DFT results

Calculations on HfO2 in space group Pca2₁ (No. 29) (coherent with the (011) plane of the polar phase at -2% biaxial strain, in its own most stable orientation) with r2SCAN+rVV10 (remark: not checked against measurements) yield a relative energy (polar Pca2_1 film = 0) of 0.0 meV per formula unit.